First-principles data

At the HSE06 hybrid DFT level, Ga1 Sr4 Zn3 (Pmm2, #25) shows a density of states within about 0.4 eV of the Fermi level of 0.664 states/eV per atom.
At the DFT (PBEsol) level, ZrNiSi (Pnma) shows a volume of 14.6 Å³ per atom.
According to r2SCAN meta-GGA, the point defect Na_Ag⁰ in Ag1 F4 Na1 (I4/mcm, #140) (24-atom supercell, referenced to the pure elements) (remark: doubtful: the cell, or its vacuum, may be too small for this result) has a formation energy of 0.69 eV.
According to BLYP, a (110)-oriented H1 La1 S2 surface (P2₁/m, #11) (slab thickness = 10.1 Å) has a theoretical smallest direct gap of 2.505 eV.